With PET-OMAD-S (machine-learned potential), we obtain for ordered Hf0.25Zr0.5Ti0.25O2 in Cmm2, No. 35 a shear modulus (Hill average) of 66.31 GPa, a Young's modulus (Hill average) of 179.9 GPa, a Poisson's ratio (Hill average) of 0.356, a longitudinal speed of sound in a polycrystal of 6.931 km/s, a transverse speed of sound in a polycrystal of 3.273 km/s and an elastic Debye temperature of 478.9 K.
Calculations on Eu3Bi2 in P-3m1, No. 164 with HSE06 hybrid DFT yield a shear modulus (Hill average) of 13.91 GPa, a Young's modulus (Hill average) of 35.94 GPa, an elastic constant C11 of 51.92 GPa, an elastic constant C12 of 24.18 GPa, an elastic constant C13 of 21.74 GPa and an elastic constant C33 of 30.94 GPa.
Calculations on MgLaPdAg in R3m, No. 160 with SevenNet-0 (machine-learned potential) yield a shear modulus (Hill average) of 16.32 GPa, a Young's modulus (Hill average) of 45.01 GPa, an elastic constant C11 of 92.64 GPa, an elastic constant C12 of 54.27 GPa, an elastic constant C13 of 54.97 GPa and an elastic constant C33 of 62.65 GPa.
Calculations on Ti4ZnInN2 in P-6m2, No. 187 with SevenNet-0 (machine-learned potential) yield a shear modulus (Hill average) of 52.47 GPa, a Young's modulus (Hill average) of 138.7 GPa, an elastic constant C11 of 190.2 GPa, an elastic constant C12 of 89.87 GPa, an elastic constant C13 of 95.19 GPa and an elastic constant C33 of 228.5 GPa.
With DFT (PBEsol), we obtain for Ta6PtAg in Pm-3, No. 200 a shear modulus (Hill average) of 91.40 GPa, a Young's modulus (Hill average) of 241.1 GPa, an elastic constant C11 of 428.7 GPa, an elastic constant C12 of 118.7 GPa, an elastic constant C44 of 63.24 GPa and a Poisson's ratio (Hill average) of 0.319.
With PET-MAD-S 1.6 (machine-learned potential), we obtain for CsPbBiF6 in P312, No. 149 a shear modulus (Hill average) of 5.18 GPa, a Young's modulus (Hill average) of 14.21 GPa, an elastic constant C11 of 41.39 GPa, an elastic constant C12 of 33.08 GPa, an elastic constant C13 of 14.29 GPa and an elastic constant C33 of 12.54 GPa.
Calculations on ordered RbCd0.5Zn0.5As in P-6m2, No. 187 with PET-MAD-S 1.6+D3(BJ) (machine-learned potential) yield a shear modulus (Hill average) of 20.77 GPa, a Young's modulus (Hill average) of 51.07 GPa, an elastic constant C11 of 91.50 GPa, an elastic constant C12 of 28.43 GPa, an elastic constant C13 of 17.33 GPa and an elastic constant C33 of 27.50 GPa.
With DFT (PBEsol), we obtain for In4BAsP2Sb2 in Cm, No. 8 a shear modulus (Hill average) of 30.78 GPa, a Young's modulus (Hill average) of 79.06 GPa, a highest zone-centre vibration of the computed cell of 654.1 cm⁻¹, an energy of mixing from In4BAs3Sb2 and In4BP3Sb2 in the Cm structure of -3.043 meV/atom, a Poisson's ratio (Hill average) of 0.284 and a Vickers hardness (empirical estimate) of 4.648 GPa.
With PET-OMAD-S (machine-learned potential), we obtain for ZrAuAl in F-43m, No. 216 a shear modulus (Hill average) of 58.54 GPa, a Young's modulus (Hill average) of 152.8 GPa, an elastic constant C11 of 196.5 GPa, an elastic constant C12 of 97.71 GPa, an elastic constant C44 of 65.58 GPa and a Poisson's ratio (Hill average) of 0.305.
Calculations on La2ZrTaGe2 in Immm, No. 71 with PET-OMat-S (machine-learned potential) yield a shear modulus (Hill average) of 21.41 GPa, a Young's modulus (Hill average) of 57.16 GPa, a Poisson's ratio (Hill average) of 0.335, a longitudinal speed of sound in a polycrystal of 3.329 km/s, a transverse speed of sound in a polycrystal of 1.657 km/s and an elastic Debye temperature of 190.1 K.
Calculations on ordered Cs0.25Rb0.75Cl2 in Cm, No. 8 with DFT (PBEsol) yield a shear modulus (Hill average) of 3.62 GPa, a Young's modulus (Hill average) of 9.93 GPa, a Poisson's ratio (Hill average) of 0.369, a longitudinal speed of sound in a polycrystal of 2.576 km/s and a transverse speed of sound in a polycrystal of 1.172 km/s.
With vdW-DF-C09, we obtain for ordered RbMg0.5Cd0.5F3 in Fm-3m, No. 225 a shear modulus (Hill average) of 33.16 GPa, a Young's modulus (Hill average) of 84.94 GPa, an elastic constant C11 of 126.8 GPa, an elastic constant C12 of 33.47 GPa and an elastic constant C44 of 26.30 GPa.